Compound & Symmetry & Functional & Near-Fermi-level density of states (DOS, window half-width ≈ 0.2 eV) [states/eV per atom] \\
\hline
SrLaCu$_2$Sb$_2$ & P$\bar{3}$m1, No. 164 & r²SCAN & 0.342 \\